First-principles data

| Compound | Space group | Theory | Result |
|---|---|---|---|
| ordered Mg0.75Zn0.25O | #215 | r²SCAN + SOC | Δ_SO 0.001 eV; energy separation of the spin-split valence bands 0.00 meV; conduction-band spin splitting Δ_c 0.00 meV |
| Ca2FeO3Br | #129 | r²SCAN+U+rVV10 | separation of the two highest valence bands in the VBM spin channel 0.00 eV |
| Ta4Ir5In | #47 | r2SCAN | N(E_F) with SOC 0.71 per eV per atom |
| BaBiO2F | #11 | r2SCAN | CBM effective mass 1.50 m_e |
| C32H26CuN8O10 | #2 | r²SCAN+rVV10 | hole eff. mass (b direction) 29 m_e |
| K2In2B2P4O16(OH)2 | #2 | r2SCAN | valence-band separation E_v1 − E_v2 0.02 eV |
| ordered TlI0.6Br0.4 | #12 | r²SCAN+rVV10 shifted to the HSE06 gap | refractive index (589 nm, 14° from c) 2.50; refractive index n along [010] at λ = 589 nm 2.52; principal refractive index at 589 nm (15° from a) 2.52 |
| La2AgAu4Al3 | #115 | r2SCAN | La 5d PDOS at E_F (states/eV/La atom) 0.99; La 4f PDOS at E_F (states/eV/La atom) 0.097; Ag 4d PDOS at E_F (states/eV/Ag atom) 0.073; Au 5d PDOS at E_F (states/eV/Au atom) 0.099; Al 3p PDOS at E_F (states/eV/Al atom) 0.63 |
| HfBi | #59 | r²SCAN+rVV10 | DOS at E_F 0.38 per eV per atom |
| AcPuN2Br | #11 | HSE06 | theoretical energy band gap 1.89 eV |
| C2H6BiN9OS | #2 | HSE06 | theoretical energy band gap 3.72 eV |
| Ni4Cu | #71 | r2SCAN | unscreened Drude ħω_p 6.28 eV; smallest principal value of unscreened ħω_p 5.96 eV; lowest plasmon frequency 4.98 eV; above-plasmon transparency window width 0.00 eV; negative of the ratio of the real to the imaginary part of the permittivity at 633 nm 0.67; total solar absorptance of an opaque surface 27 % |